DFT results

PBEsol on r²SCAN geometries run on tetragonal TiAl3 [I4/mmm], lanthanum incorporated on the titanium sublattice, rich limits set by the pure elements or spontaneous vacancies, ignoring other compounds (remark: not checked against measurements) finished: defect formation energy of dissolved La, Ti-rich chemical potentials, bulk La reference = 2.47 eV, defect formation energy of dissolved La, Al-rich chemical potentials, bulk La reference = 0.85 eV
r2SCAN run on low-density amorphous structure of InGaZnO4 at 5.53 grams per cubic centimetre, O atom (bonded to 3 In; 3.85 Å from the defect) at interstitial H (charge -1; as H on metal; nearest metals Ga at 1.6 Å, Zn at 1.7 Å, Ga at 3.1 Å, Ga at 3.1 Å and Ga at 3.1 Å) (remark: such values missed their lab check; a learned potential made the glass; usually not the lowest form at this charge) finished: ¹⁷O C_Q = 2.57 MHz, η (EFG) = 0.20
r²SCAN ΔSCF on r²SCAN+rVV10 geometries run on NH2- and NH-covered beta-phase Si3N4(0001) (6.0 and 6.0 per nm², respectively), N atom (in C2H9N2Si; bonded to 2 C and Si) of the adsorbed product of the step N-SiH(NMe2)2* + NH3 → N-SiH(NH2)(NMe2)* + HNMe2 (earlier: SiH(NMe2)3 binds at N-H and loses NMe2 as HNMe2), coverage 0.67 per nm² (remark: not checked against measurements; the product may have lower forms) finished: EB(N 1s) − EB(N 1s, N bonded to 2 C and Si in gas-phase SiH(NMe2)3) = -1.14 eV, initial-state shift ΔE_init(N 1s) relative to N bonded to 2 C and Si in a free SiH(NMe2)3 molecule = -0.37 eV, final-state (screening) part of the N 1s shift (relative to N bonded to 2 C and Si in gaseous SiH(NMe2)3) = -0.77 eV
transition-state theory on optB88-vdW//r²SCAN+rVV10 run on W native oxide, modeled as a-WO3 with 4.1 OH/nm², reaction MoCl5 → MoCl4* + Cl* at a full inhibitor layer of butanethiol (bound by BuSH + OH* → C4H9S* + H2O; 4.1 per nm²), less one molecule per cell,, 1.46 nm² cell, gas at 10 Pa (remark: not checked against measurements; a product has no bond to the surface, and might desorb; from a constrained structure, not a true saddle; one patch of a glass that a learned potential made; the product can fall back, so it assumes a further step that takes 1 s; with estimated vibrations) finished: log10 of the net turnover frequency in s⁻¹ at 250 °C, neglecting competing reactions = -1.7, log10 of the net turnover frequency in s⁻¹ at 400 °C, neglecting competing reactions = -3.3, log10 of the net turnover frequency in s⁻¹ at 550 °C, neglecting competing reactions = -5.1